| formula | space group | functional | result |
|---|---|---|---|
| monoclinic C<sub>12</sub>H<sub>13</sub>NO<sub>3</sub> | P2<sub>1</sub>, #4 | r2SCAN+rVV10 | mean atoms-in-molecules (AIM) basin volume for C 9.1 Å3; mean atoms-in-molecules (AIM) basin volume for H 6.0 Å3; mean atoms-in-molecules (AIM) basin volume for O 17.1 Å3; mean atoms-in-molecules (AIM) basin volume for N 13.5 Å3 |
| Hf5Co2 | C2/c | r2SCAN | Hf 5d electron count per atom (filled states) 3.1; normalized first moment of the occupied Hf 5d projected density of states about E<sub>F</sub> -2.03 eV; Co 3d electron count per atom (filled states) 7.9; normalized first moment of the occupied Co 3d projected density of states about E<sub>F</sub> -2.16 eV |
| tetragonal Br<sub>2</sub>HTl | I4/mcm, #140 | r2SCAN + spin-orbit coupling | spin-splitting energy ΔE (VB) 0.00 meV; spin-splitting parameter α of the valence band 0.00 eV Å; magnitude of the conduction-band spin splitting 0.00 meV; CB spin-splitting coefficient α 0.00 eV Å |
| monoclinic Br<sub>3</sub>Cs<sub>6</sub>FH<sub>2</sub> | C2/m, #12 | r2SCAN+rVV10 | DOS effective mass m<sub>d</sub>* of the conduction band 0.63 m₀; effective density of states for electrons at T = 300 K 1.3e+19 cm⁻³; energy separation to the next conduction band 0.29 eV; m<sub>h</sub>* 11 m₀; hole density-of-states effective mass 11 m₀; effective density of states for holes at T = 300 K 9.4e+20 cm⁻³ |
| Mn3Ir | P63/mmc | r2SCAN | plasma frequency 3.69 eV; root mean square (RMS) electron velocity on the Fermi surface 3.81 ×10⁵ m/s; ρ<sub>0λ</sub> product 15.0 ×10⁻¹⁶ Ω m²; min. plasma freq. 3.07 eV; maximum plasma frequency 4.70 eV; ρ<sub>0λ</sub> along the best axis 9.54 ×10⁻¹⁶ Ω m² |
| tetragonal In<sub>2</sub>Mg<sub>8</sub>Pd | I4/mmm, #139 | r2SCAN | PDOS(E<sub>F</sub>) of palladium 4d orbitals per eV per atom of Pd 0.076; PDOS(E<sub>F</sub>) of indium 5s orbitals per eV per atom of In 0.051; PDOS(E<sub>F</sub>) of indium 5p orbitals per eV per atom of In 0.55 |
| Nb2PdAl | P4/mmm | r2SCAN | bare intraband plasma frequency ħω_p 6.02 eV; lowest principal unscreened plasma frequency 4.38 eV; energy of the lowest-lying plasmon 17.51 eV; negative of the ratio of the real to the imaginary part of the permittivity at 633 nm 0.40; solar absorptance of an opaque sample 34 %; visible light transmittance of a 10 nm film 25 % |
| tetragonal IrLaNiSn<sub>2</sub> | P4/nmm, #129 | r2SCAN | mean atoms-in-molecules (AIM) basin volume for La 21.9 Å3; mean atoms-in-molecules (AIM) basin volume for Ni 17.0 Å3; mean atoms-in-molecules (AIM) basin volume for Ir 23.1 Å3; mean atoms-in-molecules (AIM) basin volume for Sn 21.0 Å3 |
| cubic Ca<sub>12</sub>SnZn<sub>6</sub> | Im-3, #204 | r2SCAN | 400–700 nm absorption cross section per volume of a sphere in water in the small-particle limit 34 μm²/μm³; 700–1350 nm absorption cross section per volume of a sphere in water in the small-particle limit 6.1 μm²/μm³ |
| triclinic C<sub>20</sub>H<sub>32</sub>CoN<sub>10</sub>O<sub>8</sub> | P-1, #2 | r2SCAN+rVV10 | cell volume per atom 9.0 A^3/atom |
| Hf2Cu3Au | P4mm | r2SCAN | Hf 5d electron count per atom (filled states) 3.3; normalized first moment of the occupied Hf 5d projected density of states about E<sub>F</sub> -3.00 eV; Cu 3d electron count per atom (filled states) 9.7; normalized first moment of the occupied Cu 3d projected density of states about E<sub>F</sub> -3.86 eV; Au 5d electron count per atom (filled states) 9.5; normalized first moment of the occupied Au 5d projected density of states about E<sub>F</sub> -5.98 eV |
| NaLiReCl6 | P-31c | r2SCAN | DOS effective mass m<sub>d</sub>* of the conduction band 11 m₀; effective density of states for electrons at T = 300 K 9.3e+20 cm⁻³; energy difference from the first conduction band to the next with the same spin 0.00 eV; m<sub>h</sub>* 6.4 m₀; hole density-of-states effective mass 6.0 m₀; effective density of states for holes at T = 300 K 3.7e+20 cm⁻³ |
| orthorhombic Ca<sub>2</sub>IrNiSb<sub>2</sub> | Ibam, #72 | r2SCAN | unsigned on-site spin magnetic moment (Ni, w/ SOC) 0.43 μ_B; unsigned on-site spin magnetic moment (Ir, w/ SOC) 0.16 μ_B |
| BaFe2CmO5 | P4/mmm | r2SCAN+U | nearest-neighbour Fe–O distance 2.00 Å; d<sub>NN</sub>(Cm–O) 2.48 Å; nearest-neighbour Ba–O distance 2.81 Å |
| La4CoAg | C2/c | r2SCAN | nearest-neighbour La–Co distance 2.64 Å; nearest-neighbour La–Ag distance 3.20 Å |
| triclinic C<sub>8</sub>H<sub>6</sub>BrN<sub>3</sub>O | P-1, #2 | r2SCAN+rVV10 | mean atoms-in-molecules (AIM) basin volume for C 9.7 Å3; mean atoms-in-molecules (AIM) basin volume for H 5.8 Å3; mean atoms-in-molecules (AIM) basin volume for O 17.0 Å3; mean atoms-in-molecules (AIM) basin volume for N 14.1 Å3; mean atoms-in-molecules (AIM) basin volume for Br 34.8 Å3 |
| trigonal CaNSr | P3m1, #156 | r2SCAN+rVV10 | elastic shear modulus 11.9 GPa; modulus of elasticity 31.9 GPa; Poisson ratio (ν) 0.34; D<sub>calc</sub> 2.97 g cm⁻³; bulk modulus 30.5 GPa; universal elastic anisotropy index 24 |
| AgRhS2 | P21/m | r2SCAN | B/G ratio 3.90; longitudinal sound velocity v<sub>L</sub> 4.73 km/s; shear wave velocity 2.07 km/s; average speed of sound 2.34 km/s; Debye characteristic temperature 259 K; amorphous limit of the lattice thermal conductivity 0.68 W m-1 K-1 |
| orthorhombic GaLa<sub>4</sub>Sn<sub>3</sub> | Pmm2, #25 | r2SCAN | volume dependence of the magnetic moment, ∂ln m/∂ln V -0.62; bulk modulus 57.8 GPa |
| Rb2LiRhBr6 | P-3m1 | r2SCAN+rVV10 | electron band mass 1.20 m₀ |
| tetragonal AlLaMgPd<sub>2</sub> | P4/nmm, #129 | r2SCAN | hyperbolic window width 0.00 eV; interband ε<sub>2</sub> averaged over 800–2500 nm 36 |
| cubic OTi<sub>4</sub>Zn<sub>2</sub> | Fd-3m, #227 | r2SCAN | nearest-neighbour Ti–O distance 2.15 Å; nearest-neighbour Ti–Zn distance 2.54 Å |
| monoclinic S<sub>6</sub>SnU<sub>2</sub> | C2/m, #12 | r2SCAN+rVV10 | DOS effective mass m<sub>d</sub>* of the conduction band 8.9 m₀; effective density of states for electrons at T = 300 K 6.7e+20 cm⁻³; energy difference from the first conduction band to the next with the same spin 0.00 eV; m<sub>h</sub>* 2.0 m₀; hole density-of-states effective mass 2.5 m₀; effective density of states for holes at T = 300 K 9.9e+19 cm⁻³ |
| trigonal Cl<sub>6</sub>LiSrTm | P-31c, #163 | r2SCAN+rVV10 | cell volume per atom 26.2 A^3/atom |
| monoclinic Se<sub>4</sub>TeY<sub>5</sub> | C2/m, #12 | r2SCAN+rVV10 | PDOS(E<sub>F</sub>) of yttrium 4d orbitals per eV per atom of Y 0.80; PDOS(E<sub>F</sub>) of tellurium 5s orbitals per eV per atom of Te 0.009; PDOS(E<sub>F</sub>) of tellurium 5p orbitals per eV per atom of Te 0.084; PDOS(E<sub>F</sub>) of selenium 4p orbitals per eV per atom of Se 0.074 |
| LiTl2SrBr5 | Cmc21 | r2SCAN+rVV10 | energy above the convex hull 25 meV per atom; E<sub>coh</sub> 3.34 eV per atom; D<sub>calc</sub> 5.29 g cm⁻³; formation energy with SOC -1.560 eV per atom |
| monoclinic MoTe<sub>4</sub>W | Cm, #8 | r2SCAN+rVV10 | elastic shear modulus 21.1 GPa; modulus of elasticity 53.9 GPa; Poisson ratio (ν) 0.28; D<sub>calc</sub> 8.31 g cm⁻³; bulk modulus 29.0 GPa; universal elastic anisotropy index 8.3 |
| trigonal Br<sub>6</sub>CaCeK | P-31c, #163 | r2SCAN+U shifted to the HSE06 gap | direct absorption edge (α = 1 μm⁻¹) 6.24 eV; calculated absorption onset energy minus bandgap 1.41 eV; direct absorption edge (α = 10 μm⁻¹) 7.19 eV; direct absorption coefficient at 589 nm 0.00 per μm; ideal PCE at 0.5 μm absorber thickness (direct transitions only) 0.0 % |
| monoclinic CrFeLi<sub>2</sub>O<sub>8</sub>P<sub>2</sub> | P2<sub>1</sub>/m, #11 | r2SCAN+U | Fe 3d electron count per atom (filled states) 6.2; occupied Fe 3d band centre relative to the VBM -4.49 eV; Cr 3d electron count per atom (filled states) 4.4; occupied Cr 3d band centre relative to the VBM -1.85 eV; P 3p electron count per atom (filled states) 1.1; occupied P 3p band centre relative to the VBM -8.09 eV |
| tetragonal AgAlGeO<sub>4</sub> | I-4, #82 | r2SCAN | compression modulus 78 GPa |
| orthorhombic Ag<sub>2</sub>InS<sub>4</sub>Sb | Pmn2<sub>1</sub>, #31 | r2SCAN+rVV10 | elastic shear modulus 14.2 GPa; modulus of elasticity 38.4 GPa; Poisson ratio (ν) 0.36; D<sub>calc</sub> 5.05 g cm⁻³; bulk modulus 39.2 GPa; universal elastic anisotropy index 1.9 |
| tetragonal Au<sub>6</sub>SbSn | I4/mmm, #139 | r2SCAN | Sb 5s electron count per atom (filled states) 1.9; normalized first moment of the occupied Sb 5s projected density of states about E<sub>F</sub> -9.43 eV; Sb 5p electron count per atom (filled states) 3.3; normalized first moment of the occupied Sb 5p projected density of states about E<sub>F</sub> -4.36 eV |